Calculated properties

We ran r2SCAN meta-GGA on a Zn atom (bonded to 4 O; 2.33 Å from the defect) at interstitial H (charge -1; as a hydroxyl; nearest metals Ga at 2.2 Å, Zn at 2.3 Å, Ga at 2.7 Å, Ga at 2.7 Å and In at 3.0 Å) in amorphous-phase InGaZnO4 (remark: such values missed their lab check; a learned potential made the glass; metals trap two of the electrons, and in HSE06 such forms are almost never as stable as charge +1) and found that its quadrupole coupling C_Q of ⁶⁷Zn is 20.6 MHz and its field-gradient asymmetry η is 0.81.